formula, space group, case, method, remark, result
amorphous-phase GeO₂, -, "one N2 molecule, lowest-energy site in one cell, centered 3.13 Å from the nearest atom of the pristine glass, shortest contact N–O 3.08 Å", r²SCAN+rVV10, not checked against measurements; a learned potential made the glass, "E_sol (vs. free gas, < 0 if bound) -0.28 eV; zero-point energy (ZPE) contribution to the energy of solution 0.03 eV"
amorphous-phase In₂O₃, -, "one H2O molecule, lowest-energy site in one cell, centered 2.3 Å from the nearest atom of the pristine glass, shortest contact H–O 1.50 Å", rev-vdW-DF2 on r²SCAN+rVV10 geometries, "not checked against measurements; a learned potential made the glass; for the intact gas, which may also react with the glass; the energy may include a settling of the glass", "E_sol (vs. free gas, < 0 if bound) -1.03 eV"
additional gold atom in the amorphous La₂O₃ matrix, -, "charge +1, Fermi level at the gap centre, ⟨lowest-energy site⟩ averaged over the simulation cells", r²SCAN+rVV10 on r²SCAN geometries, not checked against measurements; a learned potential made the glass; the glass settled further in some cells, E_sol vs. bulk Au 0.90 eV; solution energy referenced to the isolated Au atom -2.92 eV
V2AlC, P63/mmc, Fe on Al's site, r²SCAN, not checked against measurements, solution energy of Fe relative to bulk Fe and bulk Al 1.08 eV
amorphous-phase Hf₂Si₂O₅N₂, -, "one triplet O2 molecule, lowest-energy site in one cell, centered 2.42 Å from the nearest atom of the pristine glass, shortest contact O–Hf 2.28 Å", PBE0-D3(BJ) on r²SCAN+rVV10 geometries, "not checked against measurements; a learned potential made the glass; the search can miss sites where the gas takes an electron or reacts; the gas is partly an ion, which semilocal DFT favours; some of the gas's spin passes to the glass", "E_sol (vs. free gas, < 0 if bound) 0.10 eV"
vanadium mononitride (VN), "P-6m2, no. 187", In_{N} defect, r²SCAN, not checked against measurements; a structure wasn't relaxed in its final electronic state, "defect formation energy of dissolved In, chemical potentials set by bulk In and N₂ 13.54 eV"
iridium dioxide (IrO₂), "P4₂/mnm, no. 136", "Na_{Ir} defect, rich limits from the elemental reference phases or the onset of spontaneous vacancy formation, neglecting secondary compound phases", r²SCAN, not checked against measurements, "solution energy of Na under Ir-rich conditions, relative to bulk Na 0.18 eV; solution energy of Na under O-rich conditions, relative to bulk Na -2.68 eV"
Nb₄N₃, "I4/mmm, no. 139", "Cr_{Nb} defect, most favorable crystallographically distinct site, rich conditions limited only by the pure elements or spontaneous vacancies, no other intermetallics or compounds included", PBEsol on r²SCAN geometries, not checked against measurements, "solution energy of Cr under Nb-rich conditions, relative to bulk Cr 1.60 eV; solution energy of Cr under N-rich conditions, relative to bulk Cr -0.44 eV"
trinickel silicide (Ni₃Si), "Pm-3m, no. 221", Zr_{Si} defect, optB86b-vdW on r²SCAN geometries, not checked against measurements, solution energy of Zr relative to bulk Zr and bulk Si 0.59 eV
dinickel silicide (Ni₂Si), "Pnma, no. 62", "Pd_{Ni} defect, energetically preferred site among the inequivalent ones", r²SCAN, not checked against measurements, solution energy of Pd relative to bulk Pd and bulk Ni 0.20 eV
ScAl, "Pm-3m, no. 221", Co_{Sc} defect, RPBE on r²SCAN geometries, not checked against measurements; may not be converged with the cell's size, solution energy of Co relative to bulk Co and bulk Sc 0.74 eV
MoC, P-6m2, Fe on Mo's site, optB86b-vdW on r²SCAN geometries, not checked against measurements, solution energy of Fe relative to bulk Fe and bulk Mo 1.66 eV
titanium monosilicide (TiSi), "Pnma, no. 62", Y_{Ti} defect, optB86b-vdW on r²SCAN geometries, not checked against measurements, solution energy of Y relative to bulk Y and bulk Ti 1.00 eV
additional bismuth atom in the amorphous W₆₄B₂₀N₁₆ matrix, -, "seeded in the largest open-volume sites and relaxed, site-averaged", PBEsol on r²SCAN geometries, not checked against measurements; a learned potential made the glass, E_sol vs. bulk Bi 2.77 eV
trimolybdenum silicide (Mo₃Si), "Pm-3n, no. 223", Sn_{Mo} defect, r²SCAN, not checked against measurements, solution energy of Sn relative to bulk Sn and bulk Mo 3.31 eV
rhodium aluminide (RhAl), "Pm-3m, no. 221", "Cr_{Al} defect, rich limits from the elemental reference phases or the onset of spontaneous vacancy formation, neglecting secondary compound phases", PBEsol on r²SCAN geometries, not checked against measurements, "solution energy of Cr under Rh-rich conditions, relative to bulk Cr 0.08 eV; solution energy of Cr under Al-rich conditions, relative to bulk Cr 2.02 eV"
Ta₂AlC, "P6₃/mmc, no. 194", Os_{Al} defect, RPBE on r²SCAN geometries, not checked against measurements, solution energy of Os relative to bulk Os and bulk Al 1.05 eV
hafnium monocarbide (HfC), "Fm-3m, no. 225", "Si_{C} defect, rich limits from the elemental reference phases or the onset of spontaneous vacancy formation, neglecting secondary compound phases", r²SCAN, not checked against measurements, "solution energy of Si under Hf-rich conditions, relative to bulk Si 1.97 eV; solution energy of Si under C-rich conditions, relative to bulk Si 3.41 eV"
palladium silicide (Pd₂Si), "P-62m, no. 189", "Ti_{Pd} defect, energetically preferred site among the inequivalent ones", r²SCAN, not checked against measurements, solution energy of Ti relative to bulk Ti and bulk Pd 0.07 eV
additional calcium atom in the amorphous Si₂N₂O matrix, -, "q = 0, average of the lowest-energy sites of the cells", HSE06 on r²SCAN geometries, not checked against measurements; a learned potential made the glass; the guest binds to a flaw of the glass in some cells; the glass settled further in some cells, solution energy referenced to the isolated Ca atom -3.98 eV
titanium disilicide (TiSi₂), "Fddd, no. 70", Sc_{Si} defect, RPBE on r²SCAN geometries, not checked against measurements, solution energy of Sc relative to bulk Sc and bulk Si 1.14 eV
platinum (Pt), "Fm-3m, no. 225", "Arᵢ defect, most stable site: Ar substituting for Pt with the Pt atom pushed out, Ar with 13 Pt neighbours, Pt atoms relaxed off their lattice sites, relative to gaseous Ar", r²SCAN, "not checked against measurements; run without spin, though r2SCAN would give the crystal moments; the small cell strains the interstitial, raising its energy", heat of solution without zero-point correction 10.51 eV; ZPE-corrected solution energy 10.55 eV
single Ni interstitial in H-free a-SiOC containing 9% C, -, "q = 0, average of the lowest-energy sites of the cells", DD-PBE0 on r²SCAN geometries, not checked against measurements; the glass is a bond-switching model; this method may prefer other sites, solution energy referenced to the isolated Ni atom -0.94 eV
an extra Bi atom in amorphous Ni60Nb40, -, "relaxed from the largest voids, mean over sites", r²SCAN, not checked against measurements; a learned potential made the glass, E_sol vs. bulk Bi 2.02 eV